First-principles data

rhombohedral SbSiTe₃ (#148) (temperature: 600, bands: hse06, carriers: holes, doping: 19) was studied in r²SCAN's bands fitted to HSE06's (with spin-orbit coupling), where its band gap used in the calculation (HSE06 with spin-orbit coupling) equals 0.96 eV. Mg17HgSi9 (R3) (temperature: 300, bands: hse06, carriers: holes, doping: 19) was studied in r²SCAN's bands fitted to HSE06's (with spin-orbit coupling), where its band gap used in the calculation (HSE06 with spin-orbit coupling) equals 0.49 eV. Within r²SCAN's bands fitted to HSE06's (with spin-orbit coupling), rhombohedral SrPb₄Se₅ (#166) is found to have a band gap used in the calculation (HSE06 with spin-orbit coupling) of 0.59 eV. Within r²SCAN's bands fitted to HSE06's (with spin-orbit coupling), orthorhombic Ba₃Bi₄ (#43) (temperature: 300, bands: hse06, carriers: holes, doping: 19) is found to have a band gap used in the calculation (HSE06 with spin-orbit coupling) of 0.13 eV. orthorhombic TlIn₃S₃ (#58) (temperature: 600, bands: hse06, carriers: electrons, doping: 19) was studied in r²SCAN's bands fitted to HSE06's (with spin-orbit coupling), where its band gap used in the calculation (HSE06 with spin-orbit coupling) equals 1.42 eV. Within r²SCAN's bands fitted to HSE06's (with spin-orbit coupling), trigonal ordered K₀.₅Na₀.₅SnSb (#156) (temperature: 300, bands: hse06, carriers: electrons, doping: 19) is found to have a band gap used in the calculation (HSE06 with spin-orbit coupling) of 0.33 eV. Within r²SCAN's bands fitted to HSE06's (with spin-orbit coupling), tetragonal CaSn₄Te₅ (#87) (temperature: 600, bands: hse06, carriers: electrons, doping: 19) is found to have a band gap used in the calculation (HSE06 with spin-orbit coupling) of 0.71 eV. Within r²SCAN's bands fitted to HSE06's (with spin-orbit coupling), Cd4Sb3As (P21) (temperature: 600, bands: hse06, carriers: electrons, doping: 19) is found to have a band gap used in the calculation (HSE06 with spin-orbit coupling) of 0.35 eV. rhombohedral Ca₃La₇Ce₃N₁₃ (#146) (temperature: 600, bands: hse06, carriers: electrons, doping: 19) was studied in r²SCAN's bands fitted to HSE06's (with spin-orbit coupling), where its band gap used in the calculation (HSE06 with spin-orbit coupling) equals 1.67 eV. Within r²SCAN's bands fitted to HSE06's (with spin-orbit coupling), orthorhombic AgInS₂ (temperature: 600, bands: hse06, carriers: holes, doping: 19) is found to have a band gap used in the calculation (HSE06 with spin-orbit coupling) of 1.62 eV. Within r²SCAN's bands fitted to HSE06's (with spin-orbit coupling), monoclinic CuTeSeI (#14) (temperature: 600, bands: hse06, carriers: holes, doping: 19) is found to have a band gap used in the calculation (HSE06 with spin-orbit coupling) of 1.31 eV. SiC4 (Pn-3m) (temperature: 900, bands: hse06, carriers: holes, doping: 19) was studied in r²SCAN's bands fitted to HSE06's (with spin-orbit coupling), where its band gap used in the calculation (HSE06 with spin-orbit coupling) equals 4.68 eV. rhombohedral Ag₃Au₃Ta₂Te₈ (#160) (temperature: 300, bands: hse06, carriers: holes, doping: 19) was studied in r²SCAN's bands fitted to HSE06's (with spin-orbit coupling), where its band gap used in the calculation (HSE06 with spin-orbit coupling) equals 1.69 eV. α-SnSe was studied in r²SCAN's bands fitted to HSE06's (with spin-orbit coupling), where its band gap used in the calculation (HSE06 with spin-orbit coupling) equals 1.01 eV. Within r²SCAN's bands fitted to HSE06's (with spin-orbit coupling), orthorhombic HgS (#62) (temperature: 900, bands: hse06, carriers: electrons, doping: 19) is found to have a band gap used in the calculation (HSE06 with spin-orbit coupling) of 2.34 eV. hexagonal ordered W₀.₅Mo₀.₅Te₂ (#187) (temperature: 900, bands: hse06, carriers: electrons, doping: 19) was studied in r²SCAN's bands fitted to HSE06's (with spin-orbit coupling), where its band gap used in the calculation (HSE06 with spin-orbit coupling) equals 0.94 eV.